Al₃InP₂As₂ (space group P1) / r²SCAN / density: 3.703 g/cm³ / mean distance to the nearest neighbour: 2.415 Å / lattice constant a: 6.956 Å / lattice constant b: 8.022 Å / lattice constant c: 8.023 Å / mean distance from In to its 4 nearest neighbours: 2.565 Å
Fe₂PtNi₉(0001) slab (space group P3̄m1), 6.2 Å thin film / r²SCAN (remark: doubtful) / spin polarisation near the Fermi level: -71.48 %
orthorhombic PtSi(1 0 0) slab (space group Pnma), 8.4 Å thin film / revPBE (remark: doubtful: it includes the strain energy of another functional's geometry) / surface energy: 1.41 J/m2
A-type Lu2O3 (space group P-3m1) / r²SCAN / mean electron mass: 0.42 m_e
Pt3Se4Te2 (space group P3m1), sheet, 1 layer / r²SCAN / density of states within about 0.2 eV of the Fermi level: 0.227 states/eV per atom
Bi₄S₃Te₃ (space group Cm), two-dimensional crystal, number of layers: 1 / LDA (remark: doubtful) / electron affinity: 4.51 eV
Nb₆AlSn (space group Pm3̄) / r²SCAN / density of states within about 0.4 eV of the Fermi level: 1.115 states/eV per atom / highest zone-centre vibration of the computed cell: 278.1 cm⁻¹
ZnSiO₃ (space group C2/m) / SevenNet-0 (machine-learned potential) (remark: without LO-TO splitting) / top optical phonon: 893 cm-1